crystal & space group & theory & remark & net moment [μB per atom] \\
\hline
Mg4TeSe3 & R3m & r2SCAN+rVV10 & - & 0.00 \\
GaCrMoTe$_{4}$ & P$\bar{1}$ & r2SCAN+rVV10 & the magnetic order is undecided & 0.44 \\
K$_{2}$Ru$_{2}$O$_{3}$(PO$_{4}$)$_{2}$ & R32 & HSE06 & - & 0.00 \\
BaMo$_{2}$TcO$_{9}$ & P$\bar{3}$m1 & r2SCAN+U & - & 0.00 \\